When an In atom (bonded to 7 O; 2.75 Å from the defect) at interstitial H (charge +1; as a hydroxyl; nearest metals Zn at 2.2 Å, Zn at 2.4 Å, Zn at 2.7 Å, In at 2.7 Å and In at 2.9 Å) in amorphous InGaZnO4 is calculated with r2SCAN meta-GGA (remark: such values missed their lab check, which had only other elements; a learned potential made the glass), the ¹¹⁵In NMR quadrupolar coupling parameter C_Q is -228 MHz and the asymmetry parameter η of the electric field gradient tensor is 0.77.